First-principles data

Crystal; Symmetry; Case; Functional; Remark; Result
BN; F-43m, No. 216; (S_N + S_N) complex, charge 0, atom: B with 2 N at 1.49 to 1.51 Å, 1 B at 1.64 Å and 2 S at 1.73 to 2.23 Å, 1.7 Å from the defect; r²SCAN ΔSCF; such values missed their lab check, which had only other elements; "core-level B 1s binding-energy shift (relative to the perfect crystal) -2.58 eV; initial-state part of the B 1s shift (relative to the perfect crystal) -1.85 eV; final-state (screening) part of the B 1s shift (relative to the perfect crystal) -0.73 eV"
a-SiO2 with 2.1 OSiMe3/nm² and 2.1 OH/nm²; -; "surface O atom (bonded to H and Si, and to Hf of the adsorbate; 3.3 Å below the adsorbate-free surface's top heavy atom; one of 2 alike) beside intact adsorbed HfF4, θ = 0.69 nm⁻²"; r²SCAN ΔSCF on r²SCAN+rVV10 geometries; "its lab check passed, but had no case like this; one small patch, and a learned potential made the glass; the surface is metastable, as it has a lower form"; "core-level O 1s binding energy (from the vacuum level of the adsorbate-free surface, calibrated to one measured line) 538.62 eV; core-level O 1s binding-energy shift (relative to the substrate's own line) 1.04 eV; initial-state part of the O 1s shift (relative to the substrate's own line) 0.66 eV; final-state (screening) part of the O 1s shift (relative to the substrate's own line) 0.38 eV"
adsorbed SiCl4 on the silicon-terminated (111) surface of CoSi2 already bearing 3.6 CO per square nanometer; -; 1.12 nm² of surface per periodic cell; r²SCAN+rVV10//rev-vdW-DF2; the same calculation in rev-vdW-DF2 missed its lab check on clean surfaces; "adsorption energy (negative if bound) -0.50 eV; change in adsorption energy from the clean surface (positive if weaker) -0.08 eV"
bare (10-10) surface of GaN; -; etch step CCl4(g) → CCl3 (on 2 Ga) + Cl (on 1 Ga), where the CCl3 is held only through its Cl, with no bond from its C to the surface (CCl4 breaking its C-Cl bond), computational cell spanning 0.99 nm² in the surface plane; r²SCAN+rVV10; "a far lower form of the product probably exists; the path was followed in a higher electronic state"; zero-point correction to the reaction energy (from the separated reactants to the product) -0.02 eV
amorphous mixed oxide of indium, gallium and zinc in the atomic proportions 1:4:1; -; O atom (bonded to 2 Ga and 1 Zn at 1.83 to 1.88 Å), sample 4, generated by quenching, no defect introduced; r²SCAN with semicore states; "such values missed their lab check; a learned potential made the glass"; quadrupole coupling C_Q of ¹⁷O 4.89 MHz
W replacing Al at the θ-CuAl2(001)/WC-type TaN(0001) coincidence interface (Al-terminated CuAl2, Ta-terminated TaN); -; 1 solute per 1.08 nm², 3:15 surface unit cell match, twist angle 15°, TaN strain 0.1% and -3.7%; RPBE; "the same calculation in r2SCAN missed its lab check; an idealized interface, with no sites tried inside the TaN; a lower, rearranged form isn't counted; the conductor would break within itself first; the fracture surfaces are metastable"; Rice-Wang change in the work of separation per solute atom (negative if embrittling) (solute on the TaN fracture surface) 1.30 eV
gaseous SiHClBrI; -; name: bromochloroiodosilane; binary-encounter-Bethe (BEB) theory on G0W0 levels//ωB97X-D3(BJ); this method missed its lab check; peak total electron-impact ionization cross section 16.2 Å²
(110) CuBr surface; -; reaction Cu* + PMe3(g) → Cu(PMe3)* at a top Cu atom (originally bonded to 3 Br), simulation cell with a 1.78 nm² cross-section parallel to the surface; RPBE//r²SCAN+rVV10; "not checked against measurements; the whole slab distorted, so it may not be the real surface"; reaction energy of the ligand's uptake -0.68 eV
InGaZnO4; P2/m, No. 10; (Li_Zn + Li_Zn) complex, cation-ordered structure, total magnetic moment 1 μB for q = -1 and 0 μB for q = -2; HSE06 + one-dimensional multiphonon theory; "the pair isn't bound at some charges; from an extrapolated curve; other routes probably dominate; such values missed their lab check badly, and real capture can be far faster"; "direct multiphonon capture cross-section at 300 K (hole capture at charge -2) 2e-15 cm²; direct multiphonon capture cross-section at 150 K (hole capture at charge -2) 4.6e-15 cm²; direct multiphonon capture cross-section at 450 K (hole capture at charge -2) 1.2e-15 cm²; direct multiphonon capture coefficient at 300 K (hole capture at charge -2) 1.6e-08 cm³/s; activation energy of the capture cross-section near 300 K (hole capture at charge -2) -0.03 eV"
V2N; P-31m, No. 162; vacancy-mediated titanium diffusion, on the V sublattice, in a pair with one V vacancy; optB86b-vdW on r²SCAN geometries; not checked against measurements; solute-vacancy binding energy (positive if they attract) 0.01 eV
unsupported 6-cation-layer Hf0.5Zr0.5O2 (-111) slab cleaved from the monoclinic P21/c phase; -; alternating Hf and Zr layers, bare, 2 Ga and 1 V_O per 44 Å² cell with Ga substituted for Hf, dopants in the second cation layer; PBEsol on r²SCAN+rVV10 geometries; "not checked against measurements; includes a move of the O vacancy to the surface"; "solution energy (taking up β-Ga2O3 and giving off monoclinic HfO2) 0.956 eV per Ga; change on doping in the vacuum-level step (face near the dopants minus far face) -0.05 eV"
clean Ru(0001); -; band of the antisymmetric Ru-O stretch of O bonded to three Ru (3 modes per cell) at the reacting site after the step RuO4 → RuO3* + O*, cell covering 1.0 square nanometres; r²SCAN+rVV10; "such values missed their lab check in r2SCAN+rVV10; the product may have lower forms"; "harmonic wavenumber of the band's lowest mode 417 cm-1; harmonic wavenumber of the band's highest mode 434 cm-1"
Si3Ge in the P-4m2 structure with 1.56% substitution of Ge by Ga (1.9×10²⁰ cm⁻³); -; non-SOC calculation, ordered alloy host at its undoped r2SCAN lattice constants, periodic neutral impurity array; r2SCAN meta-GGA; not checked against measurements; "band velocity relative to the undoped band's (corrected for the array's band folding, at the Fermi surface) 0.99; spectral weight kept by the unfolded band (at the Fermi surface) 84 %; share of the band on Ga (at the Fermi surface) 2.6 %; share of the band on the replaced atom before doping (at the Fermi surface) 0.6 %"
Ru2Al3; I4/mmm; free-standing 2.14 nm thick (001) film, 15 atomic layers, both faces Al-terminated and cut 1.26 Å above the next Ru layer; PBEsol + non-self-consistent spin-orbit coupling on rescaled r²SCAN geometries; -; density of states at the Fermi level 0.222 states/(eV atom)
amorphous In-Ga oxide (In:Ga = 1:1); -; "O atom (bonded to 2 In and 2 Ga; 2.69 Å from the defect) at an O vacancy holding one H (charge -1; as H on metal; the missing O was bonded to 1 In and 3 Ga; nearest metals In at 1.5 Å, Ga at 1.7 Å, Ga at 2.1 Å, Ga at 2.7 Å and Ga at 3.0 Å)"; HSE06 on r²SCAN geometries; "such values missed their lab check; a learned potential made the glass; metals trap two of the electrons, and in HSE06 such forms are almost never as stable as charge +1; includes a lasting rearrangement of the glass"; quadrupole coupling C_Q of ¹⁷O -3.22 MHz
ordered inverse spinel Zn2SnO4; P4122; Er on Sn's site, in the growth that favours it most, with chemical potentials relative to the elements of -8.26 eV for Er and -3.41 eV for Sn; r²SCAN with HSE06 band edges; "the guest's 4f shell is frozen; not checked against measurements"; "formation energy with Fermi level at valence band top (charge +1) 2.45 eV; formation energy with Fermi level at valence band top (charge -1) 3.79 eV; formation energy with Fermi level in mid gap 2.16 eV"
a 4-atom Mg cluster on bare TiC(100); -; lowest form found, unreacted with the surface; DFT (PBEsol); "the same calculation in r2SCAN+rVV10 missed its lab check; a much lower form may have been missed"; "binding energy per atom against isolated adatoms (positive if bound) 0.60 eV; energy to detach one atom as an isolated adatom 0.97 eV; energy per atom relative to the bulk metal 0.14 eV; binding energy per atom against free atoms (positive if bound) 1.58 eV; energy to split into adsorbed clusters of 2 and 2 atoms 0.97 eV"
interstitial H in non-crystalline In-La oxide of metal ratio In:La = 5:1; -; -; r2SCAN meta-GGA; "a learned potential made the glass; not checked against measurements; leaves out levels buried in the valence band; some of its traps are shallow in r2SCAN, and may ionise in a larger cell"; standard deviation over sites of the filled Kohn-Sham defect level (charge -1, as a hydroxyl beside two trapped electrons) 0.27 eV
4H-SiC; P63mc; B on Si's site next to Be on Si's site, 4H polytype, charge 0, spin 1/2, on the hexagonal site of Si and the hexagonal site of Si, about C1 symmetry, nucleus: C with 4 Si at 1.89 to 1.93 Å, 3.06 Å from the atom with the most spin; r²SCAN on HSE06 geometries; the cell is far too small for this state; net spin on the atom (in its Voronoi cell) 0.028 electrons
[Zr(OH)4(H2O)2](aq) + C5H9NO2 ⇌ [Zr(C5H8NO2)(OH)3(H2O)](aq) + 2 H2O; -; ligand, in any protonation state: L-prolinate; PBE0-D3(BJ)/SMD//B3LYP-D4 with 12 explicit outer waters; not checked against measurements, and ωB97M-V/SMD's mean absolute error on binding constants is 2.5 log units; log10 of the equilibrium constant at 25 °C 1.1
diamond(111), with one H on each top C atom, after replacing 13.7 H per nm² by F; -; simulation cell with a 0.88 nm² cross-section parallel to the surface; HSE06//r²SCAN+rVV10; r2SCAN+rVV10 missed its lab check on level shifts; shift of the vacuum level from the unmodified surface (against the potential deep in the slab) 3.93 eV
the gas-phase ligand exchange Ti(CH3CH(CH3)O)4 + Al(CH3)3 → Ti(CH3CH(CH3)O)3(CH3) + Al(CH3CH(CH3)O)(CH3)2; -; -; ωB97M-V//ωB97X-D3(BJ); not checked against measurements; "reaction enthalpy at 298 K 8.1 kJ/mol; Gibbs energy of reaction at 100 °C and 1 bar -0.4 kJ/mol; Gibbs energy of reaction at 200 °C and 1 bar -3.0 kJ/mol; Gibbs energy of reaction at 300 °C and 1 bar -5.8 kJ/mol; Gibbs energy of reaction at 400 °C and 1 bar -8.6 kJ/mol"
H-terminated Si(100)-(2×1) (one H per dimer atom); -; "etch step (*Si)2(*SiH)SiF + HF(g) + H2O(g) → (*Si)(*SiH)SiF2 + *SiH + H2O(g) (HF breaking the Si-Si back bond, with H2O as the proton's relay; doped with P; P in place of a subsurface Si, two bonds from the site), computational cell spanning 1.18 nm² in the surface plane"; r²SCAN+rVV10; "not checked against measurements; a state is metallic, and so sensitive to the k-mesh; for very heavy doping, and the dopant's effect is uncertain by about 0.1 eV"; "reaction energy (from the separated reactants to the separated products) -0.31 eV; reaction energy (from the separated reactants to the adsorbed products, before desorption) -0.73 eV"
B4 ZnO; -; (S_O + V_Zn) complex, charge 0, Cs symmetry, local vibrational mode: the 3rd highest of 4 found about its light atoms, in a phonon gap; r2SCAN meta-GGA; its lab check passed, but had no case like this; "harmonic wavenumber 345 cm-1; harmonic wavenumber (³⁴S in place of ³²S at the defect's S) 342 cm-1; harmonic wavenumber (¹⁸O in place of ¹⁶O at an O 1.75 Å from the defect's S) 335 cm-1"